1. Pb$_{8}$S$_{3}$O$_{2}$SeTe$_{2}$ (No. 25): DFT-PBEsol optical reflectance for 589 nm light 48.55 %, index of refraction at 589 nm 4.581, index of refraction at 193 nm 0.946, extinction coefficient k at 193 nm 1.828
2. NiSnN$_{2}$ (No. 122): vdW-DF-C09 cell volume per atom 12.9 Å³ per atom
3. Ga$_{4}$AlSb$_{2}$As$_{3}$ (No. 44): GW (G₀W₀@HSE06) computed smallest direct gap 1.345 eV
4. Sc2AsTe (R-3m): DFT-PBEsol cell volume per atom 22.1 Å³ per atom
5. SrCd$_{2}$F$_{6}$ (No. 12): DFT (r2SCAN) mean distance between the cadmium site and the 6 closest atoms 2.244 Å
6. Sc$_{4}$BSb$_{2}$ (No. 139): DFT (LDA) (remark: doubtful: it includes the strain energy of another functional's geometry) enthalpy of formation -0.80 eV per atom
7. Pb$_{3}$CdSSe$_{3}$ (No. 44): DFT-PBEsol hole effective mass m$_{h}$* harmonically averaged over directions 0.227 m0
8. ZrP$_{2}$O$_{6}$H$_{2}$ (No. 164), -1.6% equibiaxial strain in (0001): DFT (LDA) (remark: doubtful) electron band mass 1.10 m0